Simulation summary

- H atom transfer from adsorbed CH3NH to the Al-terminated RuAl(100) surface, leaving CH2NH*: harmonic transition-state theory on RPBE//rev-vdW-DF2 lg(k_fwd/s⁻¹) at 200 °C 0.2, lg(k_fwd/s⁻¹) at 300 °C 2.4, lg(k_fwd/s⁻¹) at 400 °C 4.0, base-10 logarithm of the per-site reverse rate constant in s⁻¹ at 300 °C and unit coverages 7.3
- CH3CC* dissociation to CH2CC* + H* on Si-terminated RhSi(011), a MnP-type structure indexed with b < a < c: harmonic transition-state theory on RPBE//rev-vdW-DF2 lg(k_fwd/s⁻¹) at 200 °C -5.9, lg(k_fwd/s⁻¹) at 300 °C -2.6, lg(k_fwd/s⁻¹) at 400 °C -0.3, base-10 logarithm of the per-site reverse rate constant in s⁻¹ at 300 °C and unit coverages 5.5
- acetylacetonate dissociation into CH3C(O)CHC(CH2)O and H on the Al/Co-terminated (110) surface of CoAl, acac: acetylacetonate: harmonic transition-state theory on r2SCAN+rVV10//rev-vdW-DF2 (remark: the same calculation in rev-vdW-DF2 missed its lab check on barriers; the slab's lower magnetic state isn't used) lg(k_fwd/s⁻¹) at 200 °C 7.3, lg(k_fwd/s⁻¹) at 300 °C 8.3, lg(k_fwd/s⁻¹) at 400 °C 9.0, base-10 logarithm of the per-site reverse rate constant in s⁻¹ at 300 °C and unit coverages 4.4
- RhCl(CO)2* → Rh(CO)2* + Cl* on Rh(111) precovered with 11.9 H/nm², A = 1.01 nm²: harmonic transition-state theory on RPBE//rev-vdW-DF2 (remark: may be too fast, as any rise to the separated fragments isn't counted) lg(k_fwd/s⁻¹) at 200 °C 11.3, lg(k_fwd/s⁻¹) at 300 °C 11.6, lg(k_fwd/s⁻¹) at 400 °C 11.9, common logarithm of the reaction probability per surface collision from the gas phase at 300 °C, layer blocking not included 0.0
- the reaction CF2O* → CF2* + O* on Ir(211): harmonic transition-state theory on r2SCAN+rVV10//rev-vdW-DF2 (remark: the same calculation in rev-vdW-DF2 missed its lab check on barriers) lg(k_fwd/s⁻¹) at 200 °C 4.0, lg(k_fwd/s⁻¹) at 300 °C 5.5, lg(k_fwd/s⁻¹) at 400 °C 6.6, base-10 logarithm of the per-site reverse rate constant in s⁻¹ at 300 °C and unit coverages 0.0, log10 of the reactive sticking probability at 300 °C -0.3
- surface reaction SiHCl3_ad → SiCl3_ad + H_ad on Si-terminated CoSi2(111) in the presence of 9.0 coadsorbed Cl per nm², A = 1.12 nm²: harmonic transition-state theory on RPBE//rev-vdW-DF2 (remark: the surface itself rearranges; the barrier may be too high, as the path starts above the reactants' lowest state; the layer rearranges into a higher form than its reference, and a lower one may exist; may include a further rebuilding of the surface; may be too fast, as any rise to the separated fragments isn't counted; the reactant is unbound in this method, so this means little) lg(k_fwd/s⁻¹) at 200 °C -34.2, lg(k_fwd/s⁻¹) at 300 °C -26.2, lg(k_fwd/s⁻¹) at 400 °C -20.6
- MoBr(a) → Mo(a) + Br(a) dissociation step on the Si-terminated Mo5Si3(110) facet: harmonic transition-state theory on r2SCAN+rVV10//rev-vdW-DF2 (remark: the same calculation in rev-vdW-DF2 missed its lab check on barriers; the barrier may be too low, as DFT didn't follow the whole path) lg(k_fwd/s⁻¹) at 200 °C -2.3, lg(k_fwd/s⁻¹) at 300 °C 0.3, lg(k_fwd/s⁻¹) at 400 °C 2.2, base-10 logarithm of the per-site reverse rate constant in s⁻¹ at 300 °C and unit coverages 5.2
- elementary step SiF3I* → SiF2I* + F* at the Co/Si-terminated (100) surface of CoSi: harmonic transition-state theory on optB88-vdW//rev-vdW-DF2 (remark: the same calculation in rev-vdW-DF2 missed its lab check on barriers; the path may rise further; only an estimate, as no saddle converged) lg(k_fwd/s⁻¹) at 200 °C 4.5, lg(k_fwd/s⁻¹) at 300 °C 5.8, lg(k_fwd/s⁻¹) at 400 °C 6.8, base-10 logarithm of the per-site reverse rate constant in s⁻¹ at 300 °C and unit coverages -2.4, log10 of the reactive sticking probability at 300 °C -3.9
- reaction SiHOCH(CH2N(CH3)2)(CH3)* → SiOCH(CH2N(CH3)2)(CH3)* + H* on Ni/Si-terminated NiSi(010) (axes b < a < c): harmonic transition-state theory on optB88-vdW//rev-vdW-DF2 (remark: the same calculation in rev-vdW-DF2 missed its lab check on barriers; the surface itself rearranges; the barrier may be too low, as DFT didn't follow the whole path) lg(k_fwd/s⁻¹) at 200 °C 6.4, lg(k_fwd/s⁻¹) at 300 °C 7.6, lg(k_fwd/s⁻¹) at 400 °C 8.5, base-10 logarithm of the per-site reverse rate constant in s⁻¹ at 300 °C and unit coverages 5.6
- the reaction Ti(CH3CH(CH3)O)4* → Ti(CH3CH(CH3)O)3(CH3C(CH3)O)* + H* on Si-terminated C49-TiSi2(021) (axes a < c < b): harmonic transition-state theory on optB88-vdW//rev-vdW-DF2 (remark: the same calculation in rev-vdW-DF2 missed its lab check on barriers) lg(k_fwd/s⁻¹) at 200 °C 0.8, lg(k_fwd/s⁻¹) at 300 °C 2.9, lg(k_fwd/s⁻¹) at 400 °C 4.4, base-10 logarithm of the per-site reverse rate constant in s⁻¹ at 300 °C and unit coverages -1.0, log10 of the reactive sticking probability at 300 °C -1.4
- reaction MoHCp(CO)* → MoH(CO)* + (Cp)* on Mo(110): harmonic transition-state theory on r2SCAN+rVV10//rev-vdW-DF2 (remark: the same calculation in rev-vdW-DF2 missed its lab check on barriers; the barrier may be too low, as DFT didn't follow the whole path; a much lower path may exist) lg(k_fwd/s⁻¹) at 200 °C -4.4, lg(k_fwd/s⁻¹) at 300 °C -1.5, lg(k_fwd/s⁻¹) at 400 °C 0.5, base-10 logarithm of the per-site reverse rate constant in s⁻¹ at 300 °C and unit coverages 0.5
- surface reaction Al(C2H5)3I(ads) + ScI2(ads) → Al(C2H5)2I(ads) + Sc(C2H5)I2(ads) on Al/Sc-terminated Al3Sc(111): harmonic transition-state theory on RPBE//rev-vdW-DF2 (remark: the saddle is only one stage's, and another may be higher; DFT didn't follow the whole path) common logarithm of the rate constant of the forward reaction in s⁻¹ per site, at 200 °C and unit coverages 8.1, common logarithm of the rate constant of the forward reaction in s⁻¹ per site, at 300 °C and unit coverages 8.9, common logarithm of the rate constant of the forward reaction in s⁻¹ per site, at 400 °C and unit coverages 9.4